At the scalar-relativistic CCSD(T) level, the palladium–platinum neutral-atom pair in isolation (state: lowest found, energy reference: free atoms) (remark: not checked against measurements; lacks spin-orbit coupling, which matters here) shows an interaction energy (1.1 Å apart) of 166.4 eV, an interaction energy (1.2 Å apart) of 106.0 eV, an interaction energy (1.3 Å apart) of 67.35 eV, an interaction energy (1.4 Å apart) of 42.38 eV, an interaction energy (1.5 Å apart) of 26.15 eV and an interaction energy (1.6 Å apart) of 15.64 eV.
At the DFT (r2SCAN) level, one added water molecule (whole or as two hydroxyls) in amorphous InGaZnO4 of low density (4.75 g/cm³) (charge 0, as two hydroxyls, with O bonded to Ga at 1.84 Å, In at 2.45 Å, and O bonded to Zn at 1.92 Å, In at 2.25 Å) (remark: a learned potential made the glass) shows a highest harmonic wavenumber of the defect's atoms, with the host held of 3829 cm-1 and a mean Bader charge of that O of -1.26 e.
According to HSE06 on r2SCAN geometries, an O atom (bonded to 4 In; 3.12 Å from the defect) at interstitial H (charge -1; as H on metal; nearest metals In at 1.8 Å, In at 2.0 Å, In at 2.5 Å, In at 3.3 Å and In at 3.7 Å) in In2O3 in the amorphous state (remark: such values missed their lab check; a learned potential made the glass; usually not the lowest form at this charge) has a quadrupole coupling C_Q of ¹⁷O of 2.53 MHz.
At the DFT (PBEsol) level, the asymmetric 12.7° tilt grain boundary about [110], (-6 6 7)/(-7 7 5) in CsCl-type RuAl (remark: not checked against measurements) shows a grain boundary energy of 1.39 J/m².
According to rev-vdW-DF2, the transition state for diffusion of O into the Al/Sc-terminated Al3Sc(111) surface (1.1 O atoms/nm², between its most stable site up to 2.15 Å deep and that 2.15 to 4.3 Å deep) has a largest displacement of a host atom of 0.29 Å and a strain energy of the host lattice of 0.50 eV.
At the hybrid DFT (HSE06) level, the gallium–zinc complex (Ga_Si–Zn_Si) in diamond cubic Si (#227) (charge-state-specific ground-state geometry) shows a change in formation energy at a hydrostatic volume change of -1.5% (charge 0) of 80 meV, a change in formation energy at a hydrostatic volume change of +1.5% (charge 0) of -85 meV, a change in formation energy at -2% biaxial strain in the (001) plane in the most favourable orientation (charge 0) of -8 meV, a change in formation energy at +2% biaxial strain in the (001) plane in the most favourable orientation (charge 0) of -233 meV, a change in formation energy at -1% strain under uniaxial stress along [110] in the most favourable orientation (charge 0) of -25 meV and a change in formation energy at +1% strain under uniaxial stress along [110] in the most favourable orientation (charge 0) of -105 meV.
According to transition-state theory on rev-vdW-DF2//r2SCAN+rVV10 (no better than guessing on published processes), the initial uptake of (cyclopentadienyl)tris(dimethylamido)hafnium with no inhibitor on TiN(111) with a monolayer of O occupying the next N sites and an H:O ratio of 1:3 in that layer, versus amorphous SiO2 with 4.1 OH per nm² (p_precursor = 10 Pa) (remark: this method missed its lab check on sticking probabilities; first steps on ideal surfaces, not a film's selectivity; one patch of a glass that a learned potential made; the slab has a lower form; this approach missed its lab check on selectivity; uptake on oxidised TiN may be too high) has a log10 of the uptake rate on oxidised TiN over that on SiO2 (150 °C) of 0.0, a log10 of the uptake rate on oxidised TiN over that on SiO2 (250 °C) of 0.0 and a log10 of the uptake rate on oxidised TiN over that on SiO2 (350 °C) of 0.0.
According to PBEsol ΔSCF on r2SCAN+rVV10 geometries, a surface Si atom (bonded to 3 O, and to O of the adsorbate; 3.8 Å below the adsorbate-free surface's top heavy atom) beside adsorbed atomic O on α-cristobalite SiO2(101) with 2.4 OSiMe3 and 2.4 OH per nm² (coverage 0.61 per nm²) (remark: its lab check passed, but had no case like this; one of several forms of this termination; at best metastable, as a reacted form is lower; a bond of the surface opens) has a core-level Si 2p3/2 binding energy (from the vacuum level of the adsorbate-free surface, calibrated to one measured line) of 107.56 eV and a core-level Si 2p3/2 binding-energy shift (relative to the substrate's own line) of -0.02 eV.
At the r2SCAN+rVV10 level, Si0.5Ge0.5(100)-(2×1), one H per dimer atom, with 1.6 H per nm² then replaced by Cl (1.23 nm² slab cell) (remark: one random arrangement of the alloy; this method missed its lab check on level shifts) shows a highest occupied level of the slab (relative to vacuum) of -5.40 eV and a lowest unoccupied level of the slab (relative to vacuum) of -3.96 eV.
According to DFT (r2SCAN), an O atom (bonded to 2 In and 1 Zn; 3.80 Å from the defect) at an O vacancy holding one H (charge +1; as H on metal; the missing O was bonded to 3 In and 1 Zn; nearest metals Zn at 1.7 Å, In at 2.2 Å, In at 2.5 Å, In at 2.6 Å and In at 3.4 Å) in amorphous 3:1:2 indium-gallium-zinc oxide (remark: such values missed their lab check; a learned potential made the glass; includes a lasting rearrangement of the glass) has a quadrupole coupling C_Q of ¹⁷O of 5.50 MHz and a field-gradient asymmetry η of 0.85.
According to DD-RSH-CAM, substitutional rhodium (Rh_C) in C (#227) has a zero phonon line (hole capture at charge 0) of 3.12 eV, a relaxation energy (hole capture at charge 0) of 0.33 eV, a mean phonon energy (hole capture at charge 0) of 94 meV, a lower bound on the Huang Rhys factor (hole capture at charge 0) of 3.6, a classical barrier to nonradiative capture (hole capture at charge 0) of 5.79 eV and an emission peak if radiative (hole capture at charge 0) of 2.78 eV.
At the LAK on r2SCAN geometries level, an In atom (neighbours O at 2.12, 2.13, 2.13, 2.17 and 2.21 Å; nearest metal In at 3.07 Å; 3.92 Å from the defect) at an O vacancy (charge +1; the missing O was bonded to 1 In and 3 Zn; nearest metals Zn at 1.7 Å, Zn at 2.3 Å, Zn at 2.4 Å, In at 2.6 Å and Zn at 3.3 Å) in amorphous indium zinc oxide with an atomic In:Zn ratio of 1:5 (remark: not checked against measurements; a learned potential made the glass; the isotropic part lacks core polarization; this form is never the stable one in HSE06) shows an isotropic ¹¹⁵In hyperfine coupling of 27.1 MHz, a principal ¹¹⁵In hyperfine value (smallest in size) of 24.2 MHz, a principal ¹¹⁵In hyperfine value (middle in size) of 25.0 MHz and a principal ¹¹⁵In hyperfine value (largest in size) of 32.0 MHz.
According to ωB97M-V/C-PCM//B3LYP-D4, the aqueous cleavage of the Al-O bond of Al(OH)2(H2O)-OSi(OH)3 (a cluster model of a silicate of Al) by water (hydrolyzed in pure water, 3 more waters included explicitly) (remark: this method missed its lab check; the change with temperature is unreliable; the metal has fewer neighbors than in many solids, so may react far more easily than its film; the metal may hold too few waters; ωB97M-V's barriers on metals are below measured ones; forms with a further bridge, which can be much lower, were left out) has a log10 of the Eyring rate per bond in s⁻¹ (80 °C, in pure water) of 6.8 and a log10 of the Eyring rate per bond in s⁻¹ (160 °C, in pure water) of 6.8.
At the RPBE on rescaled rev-vdW-DF2 geometries level, O_Al in NiAl(100) (Al-terminated, top-plane site) (O displaced from the lattice site after relaxation) (remark: the same calculation in rev-vdW-DF2 missed its lab check on pure metals; the clean slab may be magnetic; metastable, as the impurity lies over 1 eV lower away from the site) shows a substitution energy (O taken from gaseous H2O minus H2, Al returned to solid Al) of 1.38 eV.
According to transition-state theory on optB88-vdW//r2SCAN+rVV10, bis(cyclopentadienyl)dimethylhafnium adsorbed on a-Al2O3 with an OH site density of 7.2 sites/nm² (at a gas pressure of 10 Pa, in a 1.11 nm² simulation cell) (remark: not checked against measurements; includes a surface proton's move; one patch of a glass that a learned potential made; the slab has a lower form) has a log10 of the equilibrium fractional coverage by the intact molecule, ignoring reactions (250 °C) of -6.4.
At the B2GP-PLYP-D3(BJ)//ωB97X-D3(BJ) level, the dipolar dissociation (DD) channel e⁻ + SiH3(OAc) → [OAc]⁻ + [SiH3]⁺ + e⁻ (gas phase) (remark: not checked against measurements) shows a thermochemical threshold energy at 0 K of 9.69 eV.